First-principles data

harmonic transition-state theory on r2SCAN+rVV10//rev-vdW-DF2 gives the dissociation of adsorbed H₂O₂ to adsorbed OOH and H on Rh(111) with 1.9 preadsorbed acetylacetonate ligands per nm² (1.57 nm² cell, acac: acetylacetonate) (remark: the same calculation in rev-vdW-DF2 missed its lab check on clean surfaces' barriers; any barrier to entering the layer is left out; only an estimate, as no saddle converged; the slab's lower magnetic state isn't used; may be too fast, as any rise to the separated fragments isn't counted; a reactant or product has no intact minimum; further bonds break past the saddle) a log10 of the reactive sticking coefficient at 300 °C, neglecting site blocking by the layer of 0.0.